DFT results

When the reaction RuH(PF3)* → RuH* + PF3* on Al/Ru-terminated RuAl(110) is calculated with r2SCAN+rVV10//rev-vdW-DF2 (remark: this method puts whole depositions too far uphill; a ligand is bound by another atom than usual; the slab's lower magnetic state isn't used), the ΔEr (each adsorbed species calculated separately) is 0.12 eV.
We ran PBE0-D3(BJ) on r2SCAN+rVV10 geometries on the reaction Si-H + HBr → Si-Br + H2 of one molecule with one Si-H bond in amorphous SiCN:H dielectric whose H atomic fraction is 21% (represented by Si₄₆N₃₂C₂₆H₂₈) (at one 1.49 Å Si–H bond picked for a low product, with the attacked Si bonded to 1 H, 2 N and 1 C, and the leaving H to 1 Si) (remark: the same calculation in r2SCAN+rVV10 missed its lab check on reaction energies; the glass is a bond-switching model; this glass's gap and easiest reactions may be those of defects) and found that its reaction energy ΔE (from the isolated molecule and bare glass, byproduct released as gas, negative if favorable) is -1.25 eV.
We ran r2SCAN+rVV10 on the reaction 2 As (top layer) → As2(g) + a dimer vacancy (desorption of a group V dimer) at the two atoms of one dimer (bare As and bare As) on bare Si(001)-(2×1) surface, biaxial strain −3.0% (2.22 nm² slab cell) (remark: not checked against measurements) and found that its E_rxn to fully separated products is 4.67 eV.
When SiCl₃OCH₃* → SiCl₂OCH₃* + Cl* on Si-terminated ZrSi₂(021) (c < a < b) is calculated with RPBE//rev-vdW-DF2 (remark: not checked against measurements; an adsorbed state has a lower form, perhaps behind a barrier), the ΔEr (each adsorbed species calculated separately) is -1.23 eV.
When the reaction HfH(NH2)CpCl* → HfH(NH2)(Cp)* + Cl* on Hf/N-terminated HfN(100) is calculated with RPBE//rev-vdW-DF2 (remark: this method puts whole depositions too far uphill), the ΔEr (each adsorbed species calculated separately) is 0.04 eV.
We ran rev-vdW-DF2 on r2SCAN+rVV10 geometries on the reaction Si-CH3 + H2S → Si-SH + CH4 of one molecule with one Si-CH3 bond in methylated silica glass (SiCOH) with equal numbers of methyl groups and Si atoms (simulation cell Si₂₂C₂₂O₃₃H₆₆) (representative 1.84 Å Si–C bond, attacked Si with O at 1.62, 1.63, 1.63 Å and C at 1.84 Å, leaving C bonded to 3 H and 1 Si, angles to the bond 111°, 111°, 111°) (remark: the same calculation in r2SCAN+rVV10 missed its lab check on reaction energies; the glass is a bond-switching model) and found that its reaction energy ΔE (from the isolated molecule and bare glass, byproduct released as gas, negative if favorable) is -0.62 eV.
We ran r2SCAN+rVV10//rev-vdW-DF2 on CH₃CH(CH₃)O* → CH₃CH(CH₂)O* + H* on Si/Ti-terminated Ti₅Si₃(0001) (remark: not checked against measurements; run without spin, with rev-vdW-DF2's change with spin added; the program warned about an electronic state) and found that its ΔEr (each adsorbed species calculated separately) is -0.67 eV.
We ran HSE06-D3(BJ)//r2SCAN+rVV10 with a ωB97M-V cluster correction on the etch step (*Ge)(*Si)GeCl2 + Cl(g) → (*Ge)GeCl3 + *Si• (Cl• breaking the Ge-Si back bond, from the Ge side; once the site has reacted with 1 Cl2) on Si₀.₅Ge₀.₅(100)-(2×1) with one Cl per dimer atom (at a site where one Ge atom starts bonded to Cl at 2.18, Cl at 2.27, Si at 2.44, Ge at 2.53 Å, 1.22 nm² cell) (remark: not checked against measurements; includes the strain of a crowded layer; one random arrangement of the alloy; the path was followed in a higher electronic state; without the halogen atom's spin-orbit coupling) and found that its product energy with respect to the separated reactants is -2.14 eV.
We ran r2SCAN+rVV10//rev-vdW-DF2 on the surface reaction cyclo[C(CH₂CH₃)(SiI₂)CHCHCHCH](ads) → cyclo[C(CH₂CH₃)(SiI)CHCHCHCH](ads) + I(ads) on CoSi₂(110) with mixed Co/Si termination (remark: not checked against measurements) and found that its ΔEr (each adsorbed species calculated separately) is -0.25 eV.
When HCOOH(ads) → HCOO(ads) + H(ads) on Ru(0001) with 1.3 nm⁻² of preadsorbed hexafluoroacetylacetonate (1.59 nm² cell, hfac: hexafluoroacetylacetonate) is calculated with optB88-vdW//rev-vdW-DF2 (remark: not checked against measurements; an adsorbed state may be short-lived), the ΔEr (each adsorbed species calculated separately) is -0.85 eV.
We ran r2SCAN on r2SCAN+rVV10 geometries on the reaction Si-O + NH3 → Si-NH2 + H-O of one molecule with one Si-O bond in densified vitreous SiO₂ (one bond chosen for product stability, 1.63 Å long, coordination 4 O at the attacked Si and 2 Si at the leaving O, angle at that O 138°) (remark: the same calculation in r2SCAN+rVV10 missed its lab check on reaction energies; the glass is a bond-switching model; other bonds change too) and found that its E(product) − E(empty glass) − E(free molecule) is -0.05 eV.
When the surface step SiH₂OC(CF₃)(CHC(CF₃)(O))* → SiHOC(CF₃)(CHC(CF₃)(O))* + H* on the Rh(100) surface is calculated with RPBE//rev-vdW-DF2 (remark: not checked against measurements), the ΔEr (each adsorbed species calculated separately) is -0.86 eV.
We ran RPBE//rev-vdW-DF2 on the reaction cyclo[CH(CH3)CH2N(CH3)2SiHO]* → SiHOCH(CH2N(CH3)2)(CH3)* on Ni(111) (remark: not checked against measurements) and found that its ΔEr (each adsorbed species calculated separately) is 0.59 eV.
We ran optB88-vdW//rev-vdW-DF2 on CH₃OH* + I* → CH₃O* + HI* on Mo(111) (remark: not checked against measurements) and found that its ΔEr (each adsorbed species calculated separately) is 1.32 eV.
We ran r2SCAN+rVV10 on the etch step (*Si)2(*SiH)SnH + H(g) → (*Si)(*SiH)SnH2 + *Si• (H• breaking the Sn-Si back bond, from the Sn side; Sn in place of the reacting Si atom) on H-terminated Si(100)-(2×1) (one H per dimer atom) (periodic slab with a lateral area of 1.18 nm²) (remark: not checked against measurements) and found that its energy of reaction (infinitely separated reactants to product) is -0.83 eV.
When Si₃H₈(ads) → SiH₃SiHSiH₃(ads) + H(ads) on Mo₃Si(110) (Si termination, Cl precoverage 8.9 nm⁻²) (simulation cell of 1.35 nm² in the surface plane) is calculated with r2SCAN+rVV10//rev-vdW-DF2 (remark: not checked against measurements; the layer rearranges into a higher form than its reference, and a lower one may exist), the ΔEr (each adsorbed species calculated separately) is 0.30 eV.
When Si₂H₆* → SiH₃SiH₂* + H* on Si-terminated C54-TiSi₂(111) with 5.9 I/nm² preadsorbed (simulation cell of 1.36 nm² in the surface plane) is calculated with optB88-vdW//rev-vdW-DF2 (remark: not checked against measurements; the surface itself rearranges; the layer rearranges into a higher form than its reference, and a lower one may exist; the layer has a lower arrangement that the search missed), the ΔEr (each adsorbed species calculated separately) is -0.06 eV.
We ran RPBE//r2SCAN+rVV10 on the reaction F* + SiMe3* → SiMe3F (ligand's removal by a reducing agent's fragment; following SiMe3F → SiMe3* + F*; the grafted Si is bonded to one Ir of the surface) on bare Ir(111) surface (1.02 nm² slab cell) (remark: not checked against measurements; other bonds change too) and found that its E_rxn to fully separated products is -1.49 eV, its reaction energy to the adsorbed products, before desorption is -0.34 eV and its energy of desorption of the gaseous product is -1.15 eV.
When splitting of Pt(CH₃)₂(CO)* into co-products Pt(CH₃)(CO)* and CH₃* on the (111) face of platinum is calculated with r2SCAN+rVV10//rev-vdW-DF2 (remark: this method puts whole depositions too far uphill), the ΔEr (each adsorbed species calculated separately) is -0.37 eV.
When the etch step (*Ge)2(*GeH)GeH + Br(g) → (*Ge)2(*GeH)Ge• + HBr(g) (Br• taking H) on H-terminated Ge(100)-(2×1) (one H per dimer atom) (periodic slab with a lateral area of 1.28 nm²) is calculated with r2SCAN+rVV10 (remark: not checked against measurements; the path is probably at a poor site; without the halogen atom's spin-orbit coupling), the ΔE_rxn with reactants and products at infinite separation is -0.84 eV and the energy of reaction from infinitely separated reactants to surface-bound products prior to desorption is -1.13 eV.
We ran r2SCAN+rVV10//rev-vdW-DF2 on the HfSi(210) surface reaction CH₂CHCHC* → CHCHCHC* + H* (Si-terminated slab, cell edges b < c < a) (remark: not checked against measurements) and found that its ΔEr (each adsorbed species calculated separately) is -0.05 eV.
We ran optB88-vdW//rev-vdW-DF2 on adsorbed CH₃Cl → adsorbed CH₃ + adsorbed Cl on η2-CuAl(001) with Al/Cu termination, lattice axes labelled so that b < c < a (remark: not checked against measurements) and found that its ΔEr (each adsorbed species calculated separately) is -2.32 eV.
When the reaction P=O + HCl → P(Cl)-OH of one molecule with one P=O bond in Si₃₂P₄O₇₄ model of phosphosilicate glass with one phosphorus atom per eight silicon atoms (minimum encountered when sampling such bonds) is calculated with rev-vdW-DF2 on r2SCAN+rVV10 geometries (remark: the same calculation in r2SCAN+rVV10 missed its lab check on reaction energies; the glass is a bond-switching model), the E(product) − E(empty glass) − E(free molecule) is 0.65 eV.
When the reaction In-O + HCl → In-Cl + H-O of one molecule with one In-O bond in In₂O₃ (amorphous) (one site selected for a low-lying product, d(In–O) = 2.02 Å, ∠In–O–In = 91° and 119° involving this bond, attacked In with 5 O neighbors, leaving O with 3 In) is calculated with PBE0-D3(BJ) on r2SCAN+rVV10 geometries (remark: the same calculation in r2SCAN+rVV10 missed its lab check on reaction energies; a learned potential made the glass; other bonds change too; the search is unsure in glasses with a metal; the molecule falls apart with no barrier; the attacked bond doesn't fully break), the E(product) − E(empty glass) − E(free molecule) is -0.81 eV.
When the reaction O-H* + Si2Cl6 → O-Si(SiCl3)Cl2* + HCl (first ligand exchange; SiCl3 = trichlorosilyl) on hydroxylated wz-ZnO(101̄0) surface bearing 3.0 terminal and 3.0 bridging OH plus 3.0 H₂O per nm² (1.34 nm² slab cell) is calculated with r2SCAN+rVV10 (remark: not checked against measurements), the energy of the separated products relative to the separated reactants is -0.91 eV, the E_rxn with the gaseous product still adsorbed, relative to the separated reactants is -1.15 eV and the energy of desorption of the gaseous product is 0.24 eV.
We ran RPBE//r2SCAN+rVV10 on the reaction O-H* + ZrCl4 → O-ZrCl3* + HCl (first ligand exchange) on a-InGaZnO₄ surface with an areal OH density of 6.9 × 10¹⁴ cm⁻² (periodic cell with a 1.16 nm² cross section) (remark: not checked against measurements; one patch of a glass that a learned potential made; other bonds change too) and found that its reaction energy with reactants and products at infinite separation is -0.23 eV, its net energy change for adsorption plus surface reaction, starting from separated reactants and excluding product desorption is -0.16 eV and its volatile by-product desorption energy is -0.08 eV.
We ran HSE06-D3(BJ)//r2SCAN+rVV10 on the reaction O-Hf(C5H5)(NMe2)2* + O → O-HfO(C5H5)(NMe2)* + NMe2 (ligand's substitution by a radical; following O-H* + HfCp(NMe2)3 → O-Hf(C5H5)(NMe2)2* + HNMe2; the grafted Hf is bonded to two O of the surface) on hydroxylated m-HfO₂(1̄11) with 2.3 terminal and 2.3 bridging OH groups per nm² (1.31 nm² slab cell) (remark: not checked against measurements; other bonds change too) and found that its energy of the separated products relative to the separated reactants is -2.21 eV.
When the decomposition of Si₂H₆* to SiH₃SiH₂* + H* over Ni/Si-terminated NiSi(111) in the presence of coadsorbed CO (8.6 nm⁻²) (simulation cell of 1.16 nm² in the surface plane) is calculated with rev-vdW-DF2 (remark: not checked against measurements; the surface itself rearranges; the layer rearranges into a higher form than its reference, and a lower one may exist), the ΔEr (each adsorbed species calculated separately) is 0.09 eV.
When the reaction SiH4(g) → SiH3* + H* (dissociative adsorption; SiH3 goes to the N atom and H to the In atom) at two bonded surface atoms (bare In and bare N) on clean InN(11-20) (1.40 nm² cell) is calculated with ωB97M-V//r2SCAN+rVV10 (remark: not checked against measurements), the E_rxn (product vs. separated reactants) is -2.32 eV.
When the reaction cyclo[CCHCHCHCH]* → cyclo[CCCHCHCH]* + H* on Al-terminated D023-ZrAl3(110) is calculated with RPBE//rev-vdW-DF2 (remark: not checked against measurements), the ΔEr (each adsorbed species calculated separately) is 0.32 eV.
When the elementary step MoCl₄* + SiCl₃* → MoCl₃* + SiCl₄* on Si-terminated Mo₅Si₃(110) is calculated with rev-vdW-DF2 (remark: this method puts whole depositions too far uphill; a bond is so stretched that an adsorbate may be little more than its pieces), the ΔEr (each adsorbed species calculated separately) is 0.26 eV.
When NiCl₂(ads) → NiCl(ads) + Cl(ads) on NiSi₂(111) (Si termination, I precoverage 6.1 nm⁻²) (simulation cell of 1.15 nm² in the surface plane) is calculated with RPBE//rev-vdW-DF2 (remark: this method puts whole depositions too far uphill; a bond is so stretched that an adsorbate may be little more than its pieces; an adsorbed state may be short-lived), the ΔEr (each adsorbed species calculated separately) is -0.31 eV.